Calculated properties

r2SCAN+U gives CuNi4O5 (I4/m) a crystallographic density Dx of 6.80 g/cm^3 and an energy relative to competing phases of 35 meV atom⁻¹.
r2SCAN+rVV10 predicts that monoclinic Sc5Te4Se4 (#12) has a crystallographic density Dx of 5.06 g/cm^3, an energy relative to competing phases of 78 meV atom⁻¹, an E_coh per atom of 4.80 eV/atom and a density of states at the Fermi level of 0.24 per eV per atom.
r2SCAN+rVV10 gives trigonal La2KSbTe2 (#164) a crystallographic density Dx of 5.17 g/cm^3, an energy relative to competing phases of 4 meV atom⁻¹ and an E_coh per atom of 4.53 eV/atom.
r2SCAN gives orthorhombic BaRbSbO4 (#19) a crystallographic density Dx of 5.02 g/cm^3, an energy relative to competing phases of 16 meV atom⁻¹ and an E_coh per atom of 4.49 eV/atom.
r2SCAN predicts that D019 yttrium trialuminide has a crystallographic density Dx of 3.58 g/cm^3, an energy relative to competing phases of -27 meV atom⁻¹ and a density of states at the Fermi level of 0.33 per eV per atom. In the lab, YAl3 (phase not stated) shows a density of 3.613 g/cm³ (X-ray density).
r2SCAN gives AgScS2 (P3m1) a crystallographic density Dx of 4.31 g/cm^3, an energy relative to competing phases of -4 meV atom⁻¹ and an E_coh per atom of 4.61 eV/atom.
r2SCAN predicts that ScAg3Hg2 (C2/m) has a crystallographic density Dx of 10.95 g/cm^3, an E_coh per atom of 2.40 eV/atom and a density of states at the Fermi level of 0.39 per eV per atom.
PBEsol predicts that triclinic AgPd14CsBS2 (#1) has a crystallographic density Dx of 9.01 g/cm^3, an energy relative to competing phases of 63 meV atom⁻¹ and a density of states at the Fermi level of 0.80 per eV per atom.
r2SCAN+rVV10 gives orthorhombic GaLuBaO2S2 (#62) a crystallographic density Dx of 5.36 g/cm^3, an energy relative to competing phases of 148 meV atom⁻¹ and an E_coh per atom of 5.54 eV/atom.
r2SCAN+rVV10 predicts that hexagonal In2Mg3Cl8 (#186) has a crystallographic density Dx of 2.77 g/cm^3, an energy relative to competing phases of 44 meV atom⁻¹ and an E_coh per atom of 3.45 eV/atom.
r2SCAN predicts that rhombohedral InMn2N (#166) has a crystallographic density Dx of 6.83 g/cm^3, an energy relative to competing phases of 26 meV atom⁻¹, an E_coh per atom of 3.77 eV/atom and a density of states at the Fermi level of 0.28 per eV per atom.
r2SCAN gives HfTi2O6 (Cm) (no spin) a crystallographic density Dx of 5.98 g/cm^3 and an E_coh per atom of 7.09 eV/atom.